Computed values

r²SCAN run on Ta3GaC (Cmcm, No. 63), H interstitial defect finished: H binding energy (one added atom) = 0.10 eV, ΔV on adding one H atom = 1.5 Å3, total magnetic moment of the cell with one extra H atom relative to the pristine cell = 0.00 μB
r²SCAN run on CaPt3Ge (P4/nmm), interstitial H finished: H binding energy (one added atom) = 0.05 eV, ΔV on adding one H atom = 2.0 Å3, total magnetic moment of the cell with one extra H atom relative to the pristine cell = 0.00 μB